First-principles data

At the PBEsol level, V₃W₅ [No. 229] shows a computed energy band gap of 0.0 eV.
At the PBEsol level, L12 CoPt₃ (two-up, two-down spin sequence) shows an average nearest-neighbor distance of 2.707 Å.
According to r²SCAN+rVV10, Ge₂Si₃C₇ [No. 38] has a formation enthalpy of 1.0 eV atom⁻¹.
At the PBEsol level, Nb₃CrN₄ [No. 166] (in the unit cell of Hf₃CrN₄) (remark: doubtful) shows a total magnetic moment per atom of 0.3 μB/atom.